First-principles data

## amorphous InGaZnO4, O atom (bonded to 3 In and 1 Ga; 3.07 Å from the defect) at interstitial H (charge -1; as H on metal; nearest metals In at 1.8 Å, In at 1.8 Å, Ga at 2.7 Å, Ga at 3.1 Å and In at 3.2 Å)
LAK on r2SCAN geometries results
remark: such values missed their lab check; a learned potential made the glass; usually not the lowest form at this charge
¹⁷O NMR quadrupolar coupling parameter C_Q: 1.58 MHz